Computed values

Formula  System  Method  Remark  Average energy of the As p-derived valence-band level, referenced to the valence band maximum [eV]  Bottom of the As p level in the valence band (above the valence band edge) [eV]  Arsenic p band top in the valence band above the valence band edge [eV]  As p level filling (valence band) [%]  Share on As of the As p level in the valence band [%]
ZnSe (F-43m) with As on 6.25% of the Se sites (1.4×10²¹ cm⁻³)  periodic array of neutral dopants, at the undoped r2SCAN lattice, no spin-orbit coupling  LAK on r2SCAN geometries  not checked against measurements  -0.52  -0.60  -0.44  100  29